{"compound": "underdense amorphous InGaZnO₄ of density 4.75 g/cm³", "system": "O atom (bonded to 1 In and 2 Ga; 3.51 Å from the defect) at interstitial H (charge -1; as a hydroxyl; nearest metals Ga at 2.4 Å, Zn at 2.5 Å, In at 2.5 Å, Zn at 3.0 Å and In at 3.0 Å)", "method": "r2SCAN", "remark": "such values missed their lab check; a learned potential made the glass; it may ionize in a larger cell; metals trap two of the electrons, and in HSE06 such forms are almost never as stable as charge +1", "C_Q(¹⁷O) [MHz]": 4.58, "asymmetry ηQ of the quadrupole coupling tensor": 0.78}